DFT results

crystal, symmetry, method, result
CrCuGa2Pt4, "P4/mmm, No. 123", r²SCAN, field gradient Vzz (Cr) -1.96 ×10²¹ V/m²; field gradient's asymmetry (Cr) 0.18; quadrupole coupling size (Cr) 7.11 MHz; highest NQR line (Cr) 3.57 MHz; field gradient Vzz (Cu) -1.81 ×10²¹ V/m²; field gradient's asymmetry (Cu) 0.21
Ho9CSb5O4, P4/n, r²SCAN, field gradient Vzz (C) -0.12 ×10²¹ V/m²; field gradient's asymmetry (C) 0.00; field gradient Vzz (O) -1.01 ×10²¹ V/m²; field gradient's asymmetry (O) 0.75; quadrupole coupling size (O) 0.626 MHz; highest NQR line (O) 0.173 MHz
Au14BiCa3, "P3m1, No. 156", r²SCAN, field gradient Vzz (Bi) -7.25 ×10²¹ V/m²; field gradient's asymmetry (Bi) 0.00; quadrupole coupling size (Bi) 74.0 MHz; highest NQR line (Bi) 12.3 MHz
Ag2Pd6Pt, "C2/m, No. 12", r²SCAN, field gradient Vzz (Ag) -0.86 ×10²¹ V/m²; field gradient's asymmetry (Ag) 0.66
BiBr6CsSr, "P312, No. 149", r2SCAN+rVV10, field gradient Vzz (Br) 20.1 ×10²¹ V/m²; field gradient's asymmetry (Br) 0.28; quadrupole coupling size (Br) 150 MHz; highest NQR line (Br) 75.8 MHz
KSbTeO6, P312, r²SCAN, field gradient Vzz (K) -1.98 ×10²¹ V/m²; field gradient's asymmetry (K) 0.00; quadrupole coupling size (K) 2.89 MHz; highest NQR line (K) 1.44 MHz; field gradient Vzz (Sb) 5.00 ×10²¹ V/m²; field gradient's asymmetry (Sb) 0.00
ordered Cs0.5Na0.5OsO4, "P-3m1, No. 164", r²SCAN, field gradient Vzz (Cs) -8.81 ×10²¹ V/m²; field gradient's asymmetry (Cs) 0.07; quadrupole coupling size (Cs) 0.731 MHz; highest NQR line (Cs) 0.157 MHz; field gradient Vzz (Na) -0.171 ×10²¹ V/m²; field gradient's asymmetry (Na) 0.38
BaBiSn, "Cmcm, No. 63", r2SCAN+rVV10, field gradient Vzz (Bi) 50.5 ×10²¹ V/m²; field gradient's asymmetry (Bi) 0.58; quadrupole coupling size (Bi) 515 MHz; highest NQR line (Bi) 83.5 MHz
YNbSi, P4/nmm, r²SCAN, field gradient Vzz (Si) -0.27 ×10²¹ V/m²; field gradient's asymmetry (Si) 0.00
erbium ferrite orthoferrite, -, r2SCAN+U, field gradient Vzz (Fe) 1.46 ×10²¹ V/m²; field gradient's asymmetry (Fe) 0.97
F7InMgNa2, "Pnma, No. 62", r²SCAN, field gradient Vzz (Mg) 1.04 ×10²¹ V/m²; field gradient's asymmetry (Mg) 0.58; quadrupole coupling size (Mg) 5.01 MHz; highest NQR line (Mg) 1.42 MHz; field gradient Vzz (In) 7.48 ×10²¹ V/m²; field gradient's asymmetry (In) 0.70
Ag6SnZn5, "P2/m, No. 10", r²SCAN, field gradient Vzz (Sn) -5.48 ×10²¹ V/m²; field gradient's asymmetry (Sn) 0.24